Simulation summary

With DFT-PBE, we obtain for a sheet of TiSe2 (two layers, turned 180°, Se over Se) an IP of 5.9 eV.

With DFT (LDA), we obtain for an isolated sheet of VSSe (bilayer, 180° twist, Se on top of Se) (remark: doubtful) a work function of 5.7 eV.